Calculated properties

| formula | space group | theory | result |
|---|---|---|---|
| triclinic Ra2CuV2F12 | P1, no. 1 | hybrid DFT (HSE06) | computed least direct gap 3.36 eV; computed band gap with spin-orbit coupling 3.36 eV |
| LaYBiTe | R3m | r2SCAN+rVV10 | width of hyperbolic range 0.00 eV; mean interband ε2 from 800 to 2500 nm 1.3 |